{"formula": "2H-MoS₂", "case": "Mgᵢ", "xc": "DD-RSH-CAM", "nearest-neighbour Mg–S distance, charge state +2 [Å]": 2.48, "nearest-neighbour Mg–S distance, charge state +1 [Å]": 2.48, "nearest-neighbour Mg–S distance, charge state 0 [Å]": 2.47}